Calculated properties

Within r²SCAN, an O atom (bonded to 1 In and 2 Ga; 3.95 Å from the defect) at an O vacancy (charge +2; the missing O was bonded to 2 In and 2 Zn; nearest metals Zn at 1.6 Å, Zn at 1.9 Å, In at 2.5 Å, In at 2.6 Å and Ga at 3.0 Å) in amorphous InGaZnO4 (cooled at 270 K/ps) (remark: not checked against measurements; a learned potential made the glass; includes a lasting rearrangement of the glass; without the cell's charged background, about 0.2 eV higher per unit of positive charge; with the core hole its sign may differ) is found to have an initial-state O 1s binding-energy shift (relative to its element's mean in the defect-free film) of -0.12 eV and an initial-state O 1s binding-energy shift (relative to the same atom without the defect) of 0.36 eV. An O atom (neighbours In at 2.12 Å (which has 5 O), In at 2.15 Å (5 O), In at 2.27 Å (6 O), In at 2.40 Å (5 O); 2.55 Å from the defect) at interstitial H (charge -1; as H on metal; nearest metals In at 1.9 Å, In at 2.0 Å, In at 2.8 Å, In at 3.1 Å and In at 3.4 Å) in In-Ga-Zn oxide (amorphous, 2:2:1 metal atomic ratio) was studied in r²SCAN (remark: not checked against measurements; a learned potential made the glass; usually not the lowest form at this charge; without the cell's charged background, about 0.2 eV higher per unit of positive charge; with the core hole its sign may differ), where its initial-state O 1s binding-energy shift (relative to its element's mean in the defect-free film) equals -0.53 eV and its initial-state O 1s binding-energy shift (relative to the same atom without the defect) equals -0.50 eV. An O atom (bonded to 2 In and 2 Zn; 3.49 Å from the defect) at interstitial H (charge +1; as a hydroxyl; nearest metals Ga at 2.5 Å, In at 2.5 Å, In at 2.6 Å, Ga at 2.7 Å and In at 2.8 Å) in In-Ga-Zn oxide (amorphous, 4:2:3 metal atomic ratio) was studied in r²SCAN (remark: not checked against measurements; a learned potential made the glass; without the cell's charged background, about 0.2 eV higher per unit of positive charge; with the core hole its sign may differ), where its initial-state O 1s binding-energy shift (relative to its element's mean in the defect-free film) equals 0.44 eV and its initial-state O 1s binding-energy shift (relative to the same atom without the defect) equals 0.27 eV. Within r²SCAN, an O atom (bonded to 2 Ga and 1 Zn; 2.91 Å from the defect) at an O vacancy holding one H (charge -1; as H on metal; the missing O was bonded to 2 Ga and 1 Zn; nearest metals Ga at 1.9 Å, Zn at 1.9 Å, Ga at 2.4 Å, Zn at 3.2 Å and Ga at 3.3 Å) in amorphous Ga-Zn oxide (Ga:Zn = 1:1) (remark: not checked against measurements; a learned potential made the glass; metals trap two of the electrons, and in HSE06 such forms are almost never as stable as charge +1; without the cell's charged background, about 0.2 eV higher per unit of positive charge; with the core hole its sign may differ) is found to have an initial-state O 1s binding-energy shift (relative to its element's mean in the defect-free film) of -0.39 eV and an initial-state O 1s binding-energy shift (relative to the same atom without the defect) of -0.12 eV.